Calculated properties

Calculations on Tl7Sc9O24 (R-3) with r²SCAN yield a total magnetic moment per atom of 0.0 μ_B/atom. Calculations on BaGe (P21/c) with r²SCAN yield a total magnetic moment per atom of 0.0 μ_B/atom. With r²SCAN, we obtain for PbZr3O8 (I-42m) a total magnetic moment per atom of 0.0 μ_B/atom. Calculations on triclinic CeSr23PoTe7O48 (No. 1) with r2SCANh yield a total magnetic moment per atom of 0.0 μ_B/atom. Calculations on Ca3Mg3TlIn2Si3SbAs2 (P31m) with r²SCAN yield a total magnetic moment per atom of 0.0 μ_B/atom. With r2SCAN+rVV10, we obtain for rhombohedral LaSb3O14P2 (No. 166) a total magnetic moment per atom of 0.0 μ_B/atom. With r2SCAN+rVV10, we obtain for triclinic PtKCsTe2Se (No. 2) a total magnetic moment per atom of 0.0 μ_B/atom. With r²SCAN, we obtain for trigonal Sn2V2Ti7C8 (No. 164) a total magnetic moment per atom of 0.0 μ_B/atom. With r²SCAN, we obtain for Ho4Si2As3 (P-3m1) (remark: 4f moments left out) a total magnetic moment per atom of 0.0 μ_B/atom. Calculations on orthorhombic TaInN2 (No. 61) with r²SCAN yield a total magnetic moment per atom of 0.0 μ_B/atom. Calculations on trigonal Ra5Sb4Te3 (No. 164) with r2SCAN+rVV10 yield a total magnetic moment per atom of 0.0 μ_B/atom. Calculations on NbB (I41/amd) with r²SCAN yield a total magnetic moment per atom of 0.0 μ_B/atom. With r²SCAN, we obtain for monoclinic Ba21OSe6S8F12 (No. 8) a total magnetic moment per atom of 0.0 μ_B/atom. Calculations on orthorhombic Si3O3N2 (No. 36) with r²SCAN yield a total magnetic moment per atom of 0.0 μ_B/atom. With r2SCAN+rVV10, we obtain for hexagonal Bi3PtPd4Sb (No. 194) a total magnetic moment per atom of 0.0 μ_B/atom. With r²SCAN, we obtain for hexagonal ZnAg3 (No. 194) a total magnetic moment per atom of 0.0 μ_B/atom.